Calculated properties

A Ga atom (with a share of the trapped electrons; neighbours O at 1.90, 1.93, 2.05 and 2.19 Å; nearest metal Ga at 2.36 Å; 1.92 Å from the defect) at an O vacancy holding one H (charge -1; as H on metal; the missing O was bonded to 3 Ga; nearest metals Ga at 1.7 Å, Ga at 1.9 Å, Ga at 2.2 Å, Ga at 2.7 Å and Ga at 3.2 Å) in amorphous Ga2O3 was studied in HSE06 ΔSCF on r2SCAN geometries (remark: not checked against measurements; a learned potential made the glass; metals trap two of the electrons, and in HSE06 such forms are almost never as stable as charge +1; without the cell's charged background, about 0.2 eV higher per unit of positive charge), where its Ga 2p BE shift vs. mean Ga BE of the defect-free film equals -0.80 eV.
Within HSE06 ΔSCF on r2SCAN geometries, a Ga atom (neighbours O at 1.89, 1.90, 1.92 and 2.05 Å; H at 1.71 Å; nearest metal Ga at 3.09 Å; 1.71 Å from the defect) at interstitial H (charge -1; as H on metal; nearest metals Ga at 1.7 Å, In at 2.0 Å, Ga at 3.3 Å, In at 3.3 Å and In at 3.4 Å) in In-Ga-O in the amorphous phase (In:Ga at. ratio 1:1) (remark: not checked against measurements; a learned potential made the glass; usually not the lowest form at this charge; without the cell's charged background, about 0.2 eV higher per unit of positive charge) is found to have a Ga 2p BE shift vs. mean Ga BE of the defect-free film of -0.07 eV.
Within HSE06 ΔSCF on r2SCAN geometries, a Ga atom (with a share of the trapped electrons; neighbours O at 1.90, 1.90 and 1.93 Å; nearest metal Ga at 2.44 Å; 1.62 Å from the defect) at an O vacancy (charge 0; the missing O was bonded to 2 Ga and 1 Zn; nearest metals Ga at 1.5 Å, Ga at 1.6 Å, Zn at 1.9 Å, Zn at 3.1 Å and Ga at 3.7 Å) in low-density non-crystalline InGaZnO4 (mass density 5.24 g/cm³) (remark: not checked against measurements; a learned potential made the glass) is found to have a Ga 2p BE shift vs. mean Ga BE of the defect-free film of 0.11 eV.
A Ga atom (neighbours O at 1.82, 1.83 and 1.83 Å; H at 1.69 Å; nearest metal Zn at 2.98 Å; 1.69 Å from the defect) at an O vacancy holding two H (charge +2; as one H on metal and a hydroxyl; the missing O was bonded to 2 In, 1 Ga and 1 Zn; nearest metals Ga at 1.7 Å, In at 2.2 Å, Zn at 2.6 Å, In at 2.7 Å and Ga at 3.7 Å) in amorphous In-Ga-Zn oxide (In:Ga:Zn = 1:3:2) was studied in r2SCAN ΔSCF (remark: not checked against measurements; a learned potential made the glass; without the cell's charged background, about 0.2 eV higher per unit of positive charge), where its Ga 2p BE shift vs. mean Ga BE of the defect-free film equals -0.08 eV.
Within HSE06 ΔSCF on r2SCAN geometries, substitutional N on the As site adjacent to substitutional Si on the Ga site (N_As–Si_Ga) in GaAs (gallium arsenide) (charge -1, atom: Ga with 1 N at 1.96 Å and 3 As at 2.44 to 2.54 Å, 2.0 Å from the defect) (remark: such values missed their lab check, which had only other elements; one k-point can split like atoms by about 0.3 eV) is found to have an E_B(Ga 2p) − E_B(Ga 2p, perfect crystal) of -0.10 eV.
Ga on In's site next to interstitial O in bixbyite In2O3 (Ia-3) (charge +2, on the In site with 6 O at 2.13 to 2.23 Å, atom: Ga with 5 O at 1.89 to 2.01 Å, part of the defect) was studied in HSE06 ΔSCF on r2SCAN geometries (remark: such values missed their lab check, which had only other elements), where its Ga 2p core-level shift with respect to Ga_In in the 0 charge state equals 1.33 eV.
A Ga atom (neighbours O at 1.81, 1.86 and 1.88 Å; H at 1.58 Å; nearest metal In at 3.04 Å; 1.58 Å from the defect) at an O vacancy holding one H (charge -1; as H on metal; the missing O was bonded to 1 In and 2 Ga; nearest metals Ga at 1.9 Å, In at 2.5 Å, Ga at 2.7 Å, In at 3.0 Å and In at 3.6 Å) in amorphous InGaZnO_x (In/Ga/Zn molar ratio 1/2/1) was studied in r2SCAN ΔSCF (remark: not checked against measurements; a learned potential made the glass; metals trap two of the electrons, and in HSE06 such forms are almost never as stable as charge +1; includes a lasting rearrangement of the glass; without the cell's charged background, about 0.2 eV higher per unit of positive charge), where its Ga 2p BE shift vs. mean Ga BE of the defect-free film equals -0.27 eV.
A metal with a share of the trapped electrons at interstitial H (charge -1; with two electrons trapped on metals) in Ga-Zn-O in the amorphous phase (Ga:Zn at. ratio 1:1) was studied in HSE06 ΔSCF on r2SCAN geometries (remark: not checked against measurements; a learned potential made the glass; without the cell's charged background, about 0.2 eV higher per unit of positive charge; some sites may ionize in a larger cell; most sites include a lasting rearrangement of the glass; most sites are probably less stable than at charge +1), where its average Ga 2p binding energy shift for 6 sites occupied by Ga, with respect to the Ga average in the defect-free film equals -0.47 eV, its Ga 2p CLS (min. of 6 Ga sites, site BE minus average Ga BE in the defect-free film) equals -1.00 eV, its Ga 2p BE shift vs. the defect-free film's Ga mean (highest of 6 sites occupied by Ga) equals -0.15 eV, its average Zn 2p binding energy shift for 10 sites occupied by Zn, with respect to the Zn average in the defect-free film equals -0.24 eV, its Zn 2p CLS (min. of 10 Zn sites, site BE minus average Zn BE in the defect-free film) equals -0.79 eV and its Zn 2p BE shift vs. the defect-free film's Zn mean (highest of 10 sites occupied by Zn) equals 0.43 eV.